Computed values

4H-SiC (space group P63mc), interstitial Ti, 4H polytype, charge +3, spin 1/2, about Cs symmetry, nucleus: Ti with 6 C at 1.96 to 2.42 Å and 6 Si at 2.23 to 2.54 Å, part of the defect and with the most spin by PBEsol on HSE06 geometries (remark: transition-metal guests' couplings missed their lab check; a mean over unlike nuclei or directions; the orbital term is left out, and may be large) => dipolar hyperfine constant T for ⁴⁷Ti (A∥ = a_iso + 2T) 7.23 MHz
loss of one H atom from adsorbed CH3C(CH)(CH3)NH2 to the Ni(111) surface, leaving CH3C(C)(CH3)NH2* and H* by harmonic transition-state theory on r2SCAN+rVV10//rev-vdW-DF2 (remark: the same calculation in rev-vdW-DF2 missed its lab check on barriers) => base-10 logarithm of the forward reaction rate constant in s⁻¹ at 200 °C 9.1, base-10 logarithm of the forward reaction rate constant in s⁻¹ at 300 °C 9.8, base-10 logarithm of the forward reaction rate constant in s⁻¹ at 400 °C 10.3, log10 of the reverse rate constant in s⁻¹ at 300 °C, per site at unit coverages 7.8
gaseous IrH2F2⁺, triplet, rearranged, cation of: difluorodihydridoiridium by ωB97X-D3(BJ) => ZPE 0.578 eV, ω_min (harmonic) 123 cm-1, highest harmonic frequency 3844 cm-1
short-circuited Ru(0001)/Hf0.5Zr0.5O2(001)/Ru(0001) capacitor with a polar Pca2_1 film, 8 cation planes thick, ordered alloy, hcp Ru strained to fit the film, abrupt single-domain model, polarization counted from cubic fluorite, polarized from bottom to top, with one O vacancy in the outermost layer at the bottom interface, one per 79 Å², neutral cell by r2SCAN+rVV10 (remark: not checked against measurements; the electrode is strained by up to 5.9%) => shortest vacancy–Zr distance after geometry optimization 2.26 Å, shortest vacancy–Ru distance after geometry optimization 2.00 Å, shortest vacancy–O distance after geometry optimization 2.05 Å, shortest vacancy–Hf distance after geometry optimization 2.21 Å
gallium zinc oxide (amorphous, 1 Ga per 5 Zn), Zn atom (bonded to 4 O; 3.47 Å from the defect) at interstitial H (charge +1; as a hydroxyl; nearest metals Ga at 2.3 Å, Zn at 2.6 Å, Ga at 2.7 Å, Zn at 2.9 Å and Zn at 3.1 Å) by r2SCAN meta-GGA (remark: such values missed their lab check; a learned potential made the glass) => nuclear quadrupole coupling constant C_Q of ⁶⁷Zn -24.4 MHz, quadrupolar asymmetry parameter η_Q 0.60
the reaction CH3C(CH)C(CH)CH3* → CH3C(C)C(CH)CH3* + H* on Ru(10-11) by rev-vdW-DF2 => carbon-hydrogen distance in the activated complex (bond being broken) 1.59 Å, imaginary frequency of the transition state (magnitude, rigid slab) 790 cm-1, net Bader charge on the adsorbate in the activated complex -0.82 e, change in forward activation energy on including zero-point energy -0.10 eV
single nickel solute atom on a substitutional site 1.9 Å below the (100) surface of palladium by rev-vdW-DF2 (remark: this method missed its lab check on pure metals) => substitution energy relative to bulk Pd and ferromagnetic bulk Ni 0.20 eV
F_O in amorphous In-Ga-Zn-O (In:Ga:Zn = 3:2:1), at an O site originally bonded to Ga at 1.88 Å, Zn at 2.15 Å, In at 2.17 Å, Ga at 2.25 Å by HSE06 hybrid DFT (remark: a learned potential made the glass; not checked against measurements; one site in one model) => reaction energy for filling the oxygen vacancy with ½F2 (charge state 0 → +1, Fermi level at the CBM, negative if favorable) -3.96 eV, reaction energy for filling the oxygen vacancy with ½F2 (charge state +2 → +1, Fermi level at the CBM, negative if favorable) -4.39 eV
an isolated pair of neutral B and Kr atoms, lowest electronic state found, classical scattering by the repulsive part of the potential, by centre-of-mass energy by scalar-relativistic PBE0 (remark: not checked against measurements) => momentum-transport cross section for collisions at 100 eV 2.52 Å², momentum-transport cross section for collisions at 300 eV 1.31 Å², momentum-transport cross section for collisions at 1000 eV 0.569 Å², momentum-transport cross section for collisions at 3000 eV 0.229 Å²
CCN adsorbed on the Rh(111) surface by r2SCAN+rVV10//rev-vdW-DF2 (remark: the same calculation in rev-vdW-DF2 missed its lab check; the slab's lower magnetic state isn't used) => ΔE_f (vs. CH4(g), NH3(g), H2(g)) 4.10 eV
silicon–bromine bond cleavage by HF in aqueous media on a halogen-etched silicon surface modeled as a Si(SiH3)3–Br cluster, extra explicit waters: 3, etchant: 1 M, mechanism: associative by r2SCAN-D4/SMD//B3LYP-D4 (remark: this method missed its lab check; the change with temperature is unreliable; rough, as its top isn't a saddle) => log10 of the reaction rate per bond in 1/s from the Eyring equation at 80 °C with 1 M etchant 5.2
bare TiN(100) vs. amorphous SiO2 (4.1 OH nm⁻²), initial uptake of (benzene)(1,3-cyclohexadiene)ruthenium after the inhibitor acetylacetone (enol) (100 Pa; a layer with a one-molecule gap in each cell wherever it stays), under 10 Pa of precursor by transition-state theory on optB88-vdW//r2SCAN+rVV10 (no better than guessing on published processes) (remark: r2SCAN+rVV10 missed its lab check on sticking probabilities; first steps on ideal surfaces, not a film's selectivity; one patch of a glass that a learned potential made; the limits are for a further step that takes 1 s or no time; the slab has a lower form; this approach missed its lab check on selectivity; uptake on SiO2 may be too low; uptake on TiN(100) is rough) => lower limit of log10 of the uptake rate on TiN(100) over that on SiO2 at 150 °C -20.1, lower limit of log10 of the uptake rate on TiN(100) over that on SiO2 at 250 °C -18.9, lower limit of log10 of the uptake rate on TiN(100) over that on SiO2 at 350 °C -17.8, upper bound on log10(r_TiN(100)/r_SiO2) at 150 °C -13.7, upper bound on log10(r_TiN(100)/r_SiO2) at 250 °C -8.4, upper bound on log10(r_TiN(100)/r_SiO2) at 350 °C -4.8